a learned potential, on slabs that it relaxed and DFT didn't gives LuO(OH) (I4/m) an area-weighted surface energy of the Wulff shape (MLIP-relaxed slabs, no DFT relaxation) of 0.51 J/m2, a percentage area of the dominant form in the equilibrium habit, from slabs optimised with a machine-learned interatomic potential and not DFT of 75 %, an equilibrium morphology flatness from MLFF-optimised slabs without DFT re-optimisation of 1, an elongation of the equilibrium crystal shape from slabs relaxed with a machine-learned potential rather than DFT of 2.54 and an equilibrium morphology sphericity (slabs optimised by ML potential, not by DFT) of 0.79.